Simulation summary

Q: What does AM05 give for Bi2PS in R-3m, no. 166 (on the lattice of Bi2AsS)?
A: The mean Fermi velocity ⟨vF⟩ is 7.762 10⁵ m/s.